When La3Co7Pt2 (R-3m) is calculated with r2SCAN meta-GGA, the electrons per atom (filled shells, Pt 5d) is 9.0 and the band centre from the Fermi level (filled shells, Pt 5d) is -3.43 eV. We ran r2SCAN meta-GGA on Al2GaZn (No. 123) and found that its electrons per atom (filled shells, Zn 3d) is 9.9, its band centre from the Fermi level (filled shells, Zn 3d) is -7.97 eV, its electrons per atom (filled shells, Ga 4s) is 1.2, its band centre from the Fermi level (filled shells, Ga 4s) is -6.26 eV, its electrons per atom (filled shells, Ga 4p) is 2.4 and its band centre from the Fermi level (filled shells, Ga 4p) is -4.42 eV. When Ag4Zr3 (No. 139) is calculated with r2SCAN meta-GGA, the electrons per atom (filled shells, Zr 4d) is 3.1, the band centre from the Fermi level (filled shells, Zr 4d) is -1.71 eV, the electrons per atom (filled shells, Ag 4d) is 9.7 and the band centre from the Fermi level (filled shells, Ag 4d) is -5.38 eV. When C20H20AgF6N4Sb (No. 82) is calculated with r²SCAN+rVV10, the electrons per atom (filled shells, Ag 4d) is 9.9, the band centre from the valence band top (filled shells, Ag 4d) is -1.42 eV, the electrons per atom (filled shells, Sb 5s) is 0.6, the band centre from the valence band top (filled shells, Sb 5s) is -10.14 eV, the electrons per atom (filled shells, Sb 5p) is 0.8 and the band centre from the valence band top (filled shells, Sb 5p) is -7.00 eV. We ran r2SCAN meta-GGA on Sc4RhPd2Zn (R-3m) and found that its electrons per atom (filled shells, Sc 3d) is 1.8, its band centre from the Fermi level (filled shells, Sc 3d) is -2.26 eV, its electrons per atom (filled shells, Rh 4d) is 8.4, its band centre from the Fermi level (filled shells, Rh 4d) is -2.76 eV, its electrons per atom (filled shells, Pd 4d) is 9.3 and its band centre from the Fermi level (filled shells, Pd 4d) is -3.73 eV. We ran r2SCAN meta-GGA on Ag2Cr2MgO8 (No. 38) and found that its electrons per atom (filled shells, Ag 4d) is 9.8, its band centre from the valence band top (filled shells, Ag 4d) is -1.81 eV, its electrons per atom (filled shells, Cr 3d) is 3.9, its band centre from the valence band top (filled shells, Cr 3d) is -4.96 eV, its electrons per atom (filled shells, O 2p) is 4.8 and its band centre from the valence band top (filled shells, O 2p) is -3.71 eV. When ditungsten nitride (W2N) (No. 194) is calculated with r2SCAN meta-GGA, the electrons per atom (filled shells, W 5d) is 4.6, the band centre from the Fermi level (filled shells, W 5d) is -3.36 eV, the electrons per atom (filled shells, N 2p) is 4.1 and the band centre from the Fermi level (filled shells, N 2p) is -6.34 eV. When CeCl8Rb2 (No. 12) is calculated with r²SCAN+rVV10, the electrons per atom (filled shells, Rb 4p) is 6.0, the band centre from the valence band top (filled shells, Rb 4p) is -8.84 eV, the electrons per atom (filled shells, Ce 5d) is 2.0, the electrons per atom (filled shells, Ce 4f) is 1.0, the band centre from the valence band top (filled shells, Ce 4f) is -1.02 eV and the electrons per atom (filled shells, Cl 3p) is 5.3.